DFT results

1. triclinic Tl2NpTe2O8 (P-1, #2): r²SCAN+U total magnetic moment per atom 0.00 μB/atom
2. VRhIr2 (Amm2): r²SCAN total magnetic moment per atom 0.00 μB/atom
3. tetragonal Ba4MgAg (P4/mmm, #123): r²SCAN total magnetic moment per atom 0.14 μB/atom
4. Sc2Co2Zn (C2/c): r²SCAN total magnetic moment per atom 0.00 μB/atom
5. trigonal Tl3Cu2SnBr9 (P-3m1, #164): r²SCAN+rVV10 total magnetic moment per atom 0.02 μB/atom
6. rhombohedral Na3Cr3USe8 (R-3m, #166): r²SCAN total magnetic moment per atom 0.73 μB/atom
7. orthorhombic ScCoSn2 (Cmcm, #63): r²SCAN total magnetic moment per atom 0.10 μB/atom
8. monoclinic OsBr6F2 (P21/c, #14): r²SCAN+rVV10 total magnetic moment per atom 0.00 μB/atom
9. monoclinic CaCrO2Br (C2/m, #12): r²SCAN+U total magnetic moment per atom 0.00 μB/atom
10. monoclinic In3NpCl7 (Cm, #8): r²SCAN+U total magnetic moment per atom 0.27 μB/atom
11. CuNb4Te2Se6 (C2/m): r²SCAN+rVV10 total magnetic moment per atom 0.00 μB/atom
12. Ti2VZnN (P4/mmm): r²SCAN total magnetic moment per atom 0.00 μB/atom